{"compound": "single layer of MoS2", "system": "one impact of a neutral 25 eV Cl atom, impacting along the normal, in-plane distances 1.44 Å and 1.89 Å from two uppermost S atoms, at 0 K", "method": "r2SCAN molecular dynamics", "remark": "the total energy wasn't well conserved; one trajectory, not a mean", "largest recoil energy imparted to any one sulfur atom of the target [eV]": 4.36, "largest recoil energy imparted to any one molybdenum atom of the target [eV]": 2.28}